Computed values

Task: estimate the ωB97X-D3(BJ) result for the entrance-channel complex of the gas-phase TaF₅ + N₂H₄ → Ta(NH₂NH)F₄ + HF protolysis (in the singlet electronic state).
Answer: r_H–F (bond formed during the reaction) 2.38 Å and MBO of the H–F bond that forms in the reaction 0.00

Task: estimate the DD-r2SCAN result for a complex of a Ga monovacancy and a substitutional B impurity at the Ga site in wurtzite GaN (total magnetic moment 2 μB for q = -1 and 1 μB for q = -2) (remark: such values missed their lab check).
Answer: FWHM at 0 K of the luminescence from electron capture by a centre of charge -1 0.42 eV and luminescence band width at 0 K for capture of a hole by the defect with charge -2 0.38 eV